Crystal & Case & Functional & Remark & Result \\
\hline
reaction Ru(acac)3* + H* → Ru(acac)2* + Hacac* on Ru(10-11) & Hacac: acetylacetone (enol), acac: acetylacetonate & rev-vdW-DF2 & close to its periodic image, so may depend on the cell's size; the saddle is only one stage's, and another may be higher; the barrier may be far too high, as the path may not begin at the reactant's lowest pose; DFT didn't follow the whole path & Ru-O bond length in the transition state (breaking bond) 2.56 Å; O···H distance in the TS geometry (bond making) 0.98 Å; abs(ν_imag) at the TS, rigid slab 99 cm-1; net Bader charge of the adsorbate at the transition state -1.43 e; E_ZPE(TS) − E_ZPE(IS) 0.12 eV \\
O atom transfer from adsorbed RuO₃ to the Al-terminated RuAl(100) surface, leaving RuO₂* & - & rev-vdW-DF2 & - & Ru-O bond length in the transition state (breaking bond) 2.69 Å; abs(ν_imag) at the TS, rigid slab 134 cm-1; net Bader charge of the adsorbate at the transition state -4.06 e; E_ZPE(TS) − E_ZPE(IS) -0.03 eV \\